Computed values

crystal & case & method & remark & ¹⁷O quadrupolar coupling constant C_Q [MHz] & asymmetry parameter of the nuclear quadrupole interaction \\
\hline
InGaZnO₄ in the amorphous phase & O atom (bonded to 1 In, 1 Ga and 2 Zn; 3.26 Å from the defect) at an O vacancy holding one H (charge -1; as H on metal; the missing O was bonded to 2 Ga and 2 Zn; nearest metals Zn at 2.0 Å, Ga at 2.0 Å, Zn at 2.0 Å, Ga at 2.4 Å and Zn at 3.3 Å) & r2SCAN & such values missed their lab check; a learned potential made the glass; metals trap two of the electrons, and in HSE06 such forms are almost never as stable as charge +1 & -2.22 & 0.61 \\